formula & space group & theory & remark & heat of formation [eV per atom] \\
\hline
CaMgSn2O6 & R3 & DFT (LDA) & doubtful: it includes the strain energy of another functional's geometry & -2.52 \\
LiCaBi & Pnma, #62 & DFT-PBEsol & - & -0.85 \\